We ran DFT-PBEsol on the band of the Si-O stretch of OH bonded to Si (mixed with the bend of OH bonded to Si; motion of the slab's own bonds; one mode per cell) at the reacting site before the step O-Hf(OMe)3* + H2S → O-Hf(OMe)2(SH)* + MeOH (earlier: Hf(OMe)4 monomer binds at O-H and loses OMe as MeOH) on α-cristobalite SiO2(101) with 4.9 single silanols per nm² (1.6 nm² cell) and found that its d_avg of the bonds involved in the stretching mode is 1.622 Å.